Simulation summary

crystal	symmetry	method	result
InPdPt₂	P2₁/m	r²SCAN	ε″ (interband, 0.5 eV) 79; ε″ (interband, 0.75 eV) 55; ε″ (interband, 1 eV) 42; ε″ (interband, 1.25 eV) 32; ε″ (interband, 1.5 eV) 26; ε″ (interband, 2 eV) 17
BrCl₆Ru	C2/c	HSE06	computed band gap E_g 1.51 eV
C₄H₆N₆O₃	C2/c	r2SCAN+rVV10	E_f -0.10 eV per atom
InIr₂Mg₈	C2/m	r²SCAN	bare Drude plasma energy 4.32 eV; smallest principal Drude plasma energy ħω_p 3.74 eV; lowest bulk plasmon energy 10.88 eV; −Re(ε)/Im(ε) at a wavelength of 633 nm 0.71; opaque-surface solar absorptance α_sol 31 %; luminous transmittance of a 10 nm thick film 24 %